DFT results

Task: estimate the GGA-PBEsol result for Ni_Pd (site 4 of 4) in In₂Pd₈La [#2] (substitution level 1/24).
Answer: average DOS within approximately ±0.4 eV of the Fermi level 0.467 states/eV per atom

Q: What does vdW-DF2 give for ordered GaAs₀.₅Sb₀.₅ [#12]?
A: The average DOS within approximately ±0.4 eV of the Fermi level is 0.463 states/eV per atom.

Task: estimate the HSE06 hybrid DFT result for AuNbTa [#129].
Answer: average DOS within approximately ±0.4 eV of the Fermi level 0.534 states/eV per atom and ΔE_mix vs. P4/nmm Nb₂Au and P4/nmm Ta₂Au -5.732 meV atom⁻¹

Q: What does GGA-PBEsol give for FeNbTa₄ [#12]?
A: The average DOS within approximately ±0.4 eV of the Fermi level is 0.826 states/eV per atom, the spin polarisation near the Fermi level is 0.59 %, the G_H is 77.00 GPa, the Young's modulus E in the Hill approximation is 206.4 GPa, the highest phonon frequency at q = 0 for the cell used in the calculation is 242.8 cm^-1 and the largest atomic spin magnetic moment is 0.336 μ_B.